Calculated properties

## Ca2HgTeO6 in P-1, gap: HSE06, wavelength: 589, thickness: 500
r2SCAN results
theoretical Kane energy at the minimum direct band gap: 0.00 eV

## Cu2GeTe3 in Cc
r2SCAN results
D_calc: 6.01 g/cm3
energy relative to the most stable decomposition products: 12 meV per atom
cohesive energy per atom: 3.20 eV/atom
DOS at the Fermi level: 0.07 per eV per atom
measured: Cu2GeTe3 (diamond type): density 6.11 g/cm³ (calculated from lattice constant, X-ray)

## SrPt2Sb2 in P4/nmm
r2SCAN+rVV10 results
E_f: -0.84 eV/atom

## ScFe2Si2 in Pbcm
PBEsol results
E_f: -0.77 eV/atom

## CsAu2As in I41/amd
r2SCAN results
D_calc: 7.04 g/cm3
energy relative to the most stable decomposition products: -15 meV per atom
cohesive energy per atom: 3.02 eV/atom

## Ca2CrRuO6 in P21/c
r2SCAN results
largest atomic magnetic moment: 2.15 Bohr magnetons
saturation magnetic polarisation Js: 0.42 T

## NaBaP in P-62m
DD-r2SCANH with spin-orbit coupling results
theoretical VBM–CBM gap: 1.87 eV

## Cs2TlSbCl6 in Fm-3m
HSE06 results
theoretical Eg^dir: 1.84 eV

## MnPdP in P-62m
r2SCAN results
D_calc: 7.33 g/cm3
cohesive energy per atom: 4.11 eV/atom
DOS at the Fermi level: 0.33 per eV per atom

## Sc2V2O7 in C2/m
r2SCAN+U results
remark: the magnetic order is undecided
net spin moment: 0.18 μB/atom

## CaCo2Sb2 in P4/nmm
PBE results
atomic volume: 19.6 A^3/atom

## NaCoS2 in Pna21
r2SCAN+rVV10 results
net spin moment: 0.00 μB/atom

## Ra2LaOsO6 in Pc
r2SCAN results
E_f: -2.45 eV/atom

## TmAgF4 in P21/m
HSE06 results
remark: 4f levels left out
theoretical VBM–CBM gap: 4.54 eV

## BaPt3Au2 in P6/mmm
r2SCAN results
atomic volume: 20.3 A^3/atom

## barite-type BaBeF4
PBE0 results
net spin moment: 0.00 μB/atom

## B2 GdCd
r2SCAN results
D_calc: 8.44 g/cm3
cohesive energy per atom: 2.91 eV/atom
DOS at the Fermi level: 0.57 per eV per atom

## hexagonal Bi2Ge2Te5 in P-3m1
r2SCAN+D4 results
D_calc: 7.08 g/cm3
energy relative to the most stable decomposition products: 20 meV per atom
measured: density 7.244 g/cm³ (trigonal, from X-ray cell)

## TlInTe2 in P42/mmc
PBE results
D_calc: 6.55 g/cm3
energy relative to the most stable decomposition products: 58 meV per atom
cohesive energy per atom: 2.60 eV/atom
DOS at the Fermi level: 0.17 per eV per atom

## CsFe(SO4)2 in P-3
r2SCAN results
atomic volume: 15.4 A^3/atom

## PaPtGe in P-6m2
r2SCAN results
E_f: -0.95 eV/atom

## FeScO2 in R-3m
r2SCAN+U results
net spin moment: 0.75 μB/atom

## MnTaO2F4 in P1
r2SCAN+U results
theoretical VBM–CBM gap: 2.27 eV

## La2NiAlO6 in R32
r2SCAN+U results
remark: the magnetic order is undecided
largest atomic magnetic moment: 1.18 Bohr magnetons
saturation magnetic polarisation Js: 0.10 T
absolute spin polarisation at the Fermi level: 100 %
energy by which FM order is favored over the best competing order: 0.0 meV per magnetic atom

## CsCaSb in P4/nmm
an optimally tuned hybrid (PBE-based) results
tuned amount of Fock exchange in the short range: 34.0 %
mean-square spread of the Wannier orbital chosen for optimal tuning: 4.60 Å²

## CuO in I4/mmm
HSE06 results
net spin moment: 0.00 μB/atom

## LaMoO4 in I41/a
r2SCAN results
D_calc: 5.81 g/cm3
cohesive energy per atom: 6.36 eV/atom

## LaPtSb in R3m
r2SCAN results
atomic volume: 27.2 A^3/atom

## MgAl2H8 in P1
r2SCAN+rVV10 results
D_calc: 1.31 g/cm3
energy relative to the most stable decomposition products: 74 meV per atom
cohesive energy per atom: 2.60 eV/atom
measured: MgAl2H8 (P-3m1): density 1.1 g/cm³

## NiCuZn2 in P4/mmm
r2SCAN results
atomic volume: 12.0 A^3/atom

## YIrPtAl2 in I4mm
PBE results
D_calc: 9.55 g/cm3
cohesive energy per atom: 5.79 eV/atom
DOS at the Fermi level: 0.45 per eV per atom

## α-FeO(OH)
r2SCANh results
r²SCANh bandgap Eg: 2.74 eV